Br + Ru system (two neutral atoms in free space), lowest-energy electronic solution found, classical scattering integral over the repulsive part of the pair potential, energy as E$_{CM}$ / scalar-relativistic CCSD(T) (remark: not checked against measurements) / momentum-transfer cross section (at 100 eV): 4.55 Å² / momentum-transfer cross section (at 300 eV): 2.95 Å² / momentum-transfer cross section (at 1000 eV): 1.61 Å² / momentum-transfer cross section (at 3000 eV): 0.843 Å²
P + Fe system (two neutral atoms in free space), lowest-energy electronic solution found, classical scattering integral over the repulsive part of the pair potential, energy as E$_{CM}$ / scalar-relativistic LDA (remark: not checked against measurements) / momentum-transfer cross section (at 100 eV): 2.82 Å² / momentum-transfer cross section (at 300 eV): 1.75 Å² / momentum-transfer cross section (at 1000 eV): 0.869 Å² / momentum-transfer cross section (at 3000 eV): 0.401 Å²